Formula; Method; Result
O→Si⁴⁺→O diffusion path of O in +3.0% strained a-SiO₂ (structure B, site 125, θ(Si-O-Si) = 150°, 145°); r2SCAN (VASP, on a learned potential's structure); migration barrier 2.25 eV
B jump along Si⁰–Si³⁺–O at Si(110)/SiO₂ (model E, entry 2, d_Si–Si = 2.30 Å, θ_Si–O–Si = 121°, q = +1); HSE; "formation energy relative to the atom in crystalline Si and a host with the same charge 1.29 eV; energy change in the hop 0.300 eV; migration barrier 1.85 eV"
substitutional In on Si site 2 (1 Ti, 2 Ge and 2 Si neighbors) in plane 1 of the amorphous Ti₀.₃₃(Si,Ge)0.67/Si₀.₅Ge₀.₅ interface (sample 2); HSE06+SOC; "segregation energy from the bulk -0.81 eV; shift of the electron barrier -0.006 eV"
oxygen on a monolayer of Ir on Rh on Ir(111) at -3% strain; the mean of r2SCAN and BEEF-vdW; "O adsorption energy at 1/4 ML -1.43 eV; O adsorption energy from 1/4 to 1/2 ML -1.08 eV; O adsorption energy from 1/2 to 1 ML 0.13 eV; change in work function at 1/4 ML 0.29 eV; upright O vibration at 1/4 ML 524 cm⁻¹; energy of swapping the top two layers under oxygen -0.14 eV/atom"
Ga substituting for Ge in plane 1 at the interface of amorphous Ti₀.₃₃(Si,Ge)0.67 on Si₀.₅Ge₀.₅ (site 3, with 1 Ti, 2 Ge and 1 Si neighbors, sample 2); r2SCAN (our DFT code, on VASP's structure); "segregation energy from the bulk -0.13 eV; shift of the electron barrier 0.142 eV"
oxygen on V(110), after 870 L of O2 at 250 K; kinetic Monte Carlo on r2SCAN (VASP); oxygen coverage 1 ML
fluorine diffusion step in a-SiO₂ (path O–Si⁴⁺–O, model E, site 33, θ(Si–O–Si) = 121° and 164°) in the -1 charge state; HSE06 (VASP, on relaxed structures, arrangements: 3, test path: True); migration barrier 2.37 eV
O₂ interacting with the Ti(0001) slab carrying 1/4 ML of chemisorbed oxygen; BEEF-vdW (VASP, free layers: 2, k points: 12, layers: 4); "O2 dissociation barrier 0.00 eV; O2 dissociative adsorption energy -10.68 eV; work function before O2 arrives 4.47 eV"